Computed values

Task: estimate the r2SCAN-L result for a neutral native Ge interstitial in Nb5Ge3 (P63/mcm) (32-atom simulation cell, Ge-rich chemical potentials) (remark: doubtful: it includes the strain energy of another functional's geometry).
Answer: defect formation enthalpy ΔHf -0.7 eV